DFT results

Formula; Symmetry; System; Method; Result
BaNi2(PO4)2; R-3, no. 148; -; r2SCAN+U; "lattice vibrational free energy at 50 K 85 meV per atom; lattice vibrational free energy at 100 K 83 meV per atom; lattice vibrational free energy at 200 K 75 meV per atom; lattice vibrational free energy at 298 K 60 meV per atom; lattice vibrational free energy at 600 K -17 meV per atom; lattice vibrational free energy at 1000 K -173 meV per atom"
Ba8V7O22; C2/m, no. 12; calculated at 600 K; r2SCAN+U; "a-axis lattice thermal conductivity of a single 100 nm grain 0.99 W/(m·K); b-axis κ_ph within one 100 nm crystallite 1.1 W/(m·K); grain-interior phonon thermal conductivity parallel to c at 100 nm grain size 0.87 W/(m·K)"
ZrP2S6; P4_2/m, no. 84; calculated at 300 K; DFT (r2SCAN); "median mean free path of heat-carrying phonons 37 nm; median group velocity v_g of the heat carriers 2.3 km s⁻¹; median relaxation time of heat-carrying phonons 16 ps"
holmium tantalate; P2/c, no. 13; -; DFT (r2SCAN); static relative permittivity 15.8
CaAlO(BO3); Ccc2; -; DFT (r2SCAN); "root-mean-square displacement of Ca along one axis at 0 K 0.048 Å; root-mean-square displacement of Al along one axis at 0 K 0.045 Å; root-mean-square displacement of B along one axis at 0 K 0.055 Å; root-mean-square displacement of O along one axis at 0 K 0.060 Å"
ordered RuSb0.5As1.5; Pm, no. 6; calculated at 300 K; DFT (r2SCAN); "median mean free path of heat-carrying phonons 48 nm; median group velocity v_g of the heat carriers 2.6 km s⁻¹; median relaxation time of heat-carrying phonons 19 ps"
BaSrPdF6; Aea2; -; DFT (r2SCAN); "average vibrational frequency of the barium atoms 111 1/cm; average vibrational frequency of the strontium atoms 134 1/cm; average vibrational frequency of the palladium atoms 187 1/cm; average vibrational frequency of the fluorine atoms 262 1/cm"
MnGe2O6; P4_2/mnm, no. 136; -; r2SCAN+U; atomic volume 9.3 Å³ per atom